Simulation summary

At the MVS level, a (1 0 0) slab of VSiSb (P4/nmm, #129) (7.0 Å thin film) shows a net spin moment of 0.33 Bohr magnetons per atom.
According to DFT-r2SCAN, Ir$_3$Si (I4/mcm, #140) has an a of 5.254 angstrom and a lattice parameter c of 7.994 angstrom. Experimentally, Ir3Si (I4/mcm) has a = 5.22, c = 7.95 Å (U3Si type).
At the AM05 level, MnBi$_2$GeS$_6$ (R3, #146) (remark: not the ground state; doubtful: the moment doesn't fit the electron count, so bands are partly filled on this k-mesh) shows a computed energy gap between occupied and unoccupied states of 0.000 eV.
According to PBEsol+SOC, Co2Ni3Pd3 (P2/m) has a net spin moment of 0.82 Bohr magnetons per atom.
At the r²SCAN+rVV10 level, a Mg atom occupying a Ge lattice site in GeSb$_2$Te$_4$ (GST124) (R3m, #160) (25% Mg doping) shows a computed widest DOS gap near the Fermi level E$_F$ of 0.297 eV and a computed energy gap between occupied and unoccupied states of 0.297 eV.
At the DFT-PBEsol level, an As atom occupying a P lattice site (next to 6 Ru and 3 Ti) in TiRuP (P31m, #157) (1/9 substitution) shows an energy of substitution of 1.26 eV.
According to DFT-HSE06, Al substituting for Cd (site 4 of 6) in Cd6STe5 (P3m1) (1 in 18) has a computed widest DOS gap near the Fermi level E$_F$ of 1.132 eV and a computed energy gap between occupied and unoccupied states of 0.000 eV.
According to HSEsol, a (1 0 0) slab of SrIrSi (P4/nmm, #129) (6.1 Å thin film) has a computed bandgap of 0.00 eV.
According to MACE-MPA-0 (machine-learned potential), a neutral Mn vacancy defect in Cu$_2$MnGaSe$_4$ (I-42m, #121) (32-atom supercell, elemental reference states) has a defect formation enthalpy ΔH$_f$ of 1.77 eV.
According to TM, NbV$_4$Pt$_5$ (P4/mmm, #123) has a density of states within about 0.4 eV of the Fermi energy of 0.793 states/eV per atom.
According to PET-OMAD-S (machine-learned potential), PtPd$_4$Ag$_2$Au$_2$ (Immm, #71) has an E$_f$ of -0.04 eV atom⁻¹.
At the DFT-HSE06 level, a (1 0 0) slab of BaGa$_4$ (I4/mmm, #139) (9.1 Å thin film) (remark: doubtful) shows a density of states within about 0.2 eV of the Fermi energy of 0.478 states/eV per atom.
According to PET-OMat-S (machine-learned potential), Ni$_4$ZnO$_5$ (Immm, #71) (remark: not the ground state) has a mean atomic volume of 9.6 Å³ per atom.
At the r²SCAN+D3(BJ) level, a neutral O vacancy defect (site 2 of 3) in ordered KTa$_{0.5}$Nb$_{0.5}$O$_3$ (Imm2, #44) (30-atom supercell, elemental reference states) (remark: doubtful: it includes the strain energy of another functional's geometry) shows a defect formation enthalpy ΔH$_f$ of 6.33 eV.
At the DFT-HSE06 level, BaSr3SeTe3 (Amm2) shows a computed bandgap of 2.46 eV.
According to SCAN+rVV10, HfZrMoS$_6$ (P312, #149) has an E$_f$ of -1.35 eV atom⁻¹.